First-principles data

1. rhombohedral cesium hexafluoroiodate(V) (CsIF₆) in R-3, No. 148, (10-10) biaxial strain, ε = -2%: vdW-DF3-opt2 elastic strain energy 2.363 meV atom⁻¹, mean biaxial stress (tension positive) -0.888 GPa